DFT results

IrTe2 (P2/m) (wavelength: 1550, thickness: 10) was studied in r2SCAN, where its CIE 1976 colour parameter b* equals 1, its C* (CIE L*C*h) equals 2, its solar absorptance of a flat surface equals 50 %, its visible light transmittance of a film 10 nm thick equals 22 %, its width of the photon-energy range with indefinite permittivity equals 0.00 eV and its polarised reflectance contrast ΔR at 1550 nm equals 28 points. Within r2SCAN, CaY5P2S4 (C2/m) is found to have a transparency bandwidth above the lowest plasmon energy of 0.36 eV, a width of the photon-energy range with indefinite permittivity of 0.00 eV, a C* (CIE L*C*h) of 33, a CIELAB L* of 34, an a* value of 23 and a CIE 1976 colour parameter b* of -24. Within r2SCAN, the (10-17) surface of rhombohedral AgScS$_{2}$ (R-3m) (remark: perhaps lowered by a distortion) is found to have a surface energy per unit area of 0.5 J m-2. Within r2SCAN, monoclinic CaPr$_{2}$YZn$_{2}$ (P2$_{1}$/m) is found to have a formation energy from the elements of -0.2 eV/atom. The (01-12) surface of K4Dy3BiSe8 (R-3m) was studied in r2SCAN, where its surface energy per unit area equals 0.4 J m-2. Within the bands' velocities (r²SCAN, with PBEsol's spin-orbit correction), rhombohedral Pt$_{2}$MoO$_{4}$ (R-3m) (spin-orbit: if heavy) is found to have a r2SCAN plasma frequency of 3.71 eV. tetragonal ScSbSe (P4/nmm) was studied in r2SCAN, where its volume equals 24 Å³/atom. Within AMSET (on HSE06's bands), CaGa2Si2As2 (P-3m1) is found to have a photodiode electron mobility μ$_{n}$ of 251.6 cm2/V·s and a μ$_{p}$ in the photodiode of 653.7 cm2/V·s. Na4NbO4 (P2/c) was studied in r2SCAN, where its formation energy from the elements equals -2.1 eV/atom. Within r2SCAN, orthorhombic FeNiB$_{2}$ (Pmc2$_{1}$) is found to have a net magnetic moment μ of 0.0 Bohr magnetons per atom. Within HSE06, tetragonal Li$_{2}$CuTaSe$_{4}$ (P-42m) is found to have a volume of 28 Å³/atom. Within perturbation theory (r²SCAN), trigonal BiGeTe$_{3}$ (P-31m) (temperature: 900, bands: hse06, carriers: holes, doping: 19) is found to have a high-frequency dielectric constant ε$_{∞}$ used in the AMSET calculation of 14.8.